First-principles data

With G0W0@ωB97X-D3(BJ)//ωB97X-D3(BJ), we obtain for gaseous GeH2(CO) (name: carbonyldihydridogermanium) (remark: not checked against measurements) a binding energy of occupied level 6, counted from the highest, with levels of like energy grouped of 20.3 eV and a binding energy of occupied level 7, counted from the highest, with levels of like energy grouped of 36.3 eV.